Within DFT (r2SCAN), La3LuSc2O9 [P3m1] (-3% biaxial strain in the (0001) plane) is found to have a mean electron mass of 1.71 electron masses. ordered CaNbSn0.5Ge0.5 [#63] (-1% uniaxial strain parallel to [010]) was studied in SevenNet-l3i5 (machine-learned potential), where its volume equals 23.4 Å³ per atom. ordered Cd0.25Hg0.25Zn0.5S [#40] was studied in PET-OMat-S (machine-learned potential), where its transverse speed of sound in a polycrystal equals 2.152 km/s and its elastic Debye temperature equals 251.6 K. Within DFT (r2SCAN), Cd2TaN3 [C2/m] (+2.4% uniaxial strain along [100]) is found to have an energy relative to the unstrained cell of 4.593 meV/atom and a uniaxial stress, positive in tension of 4.778 GPa.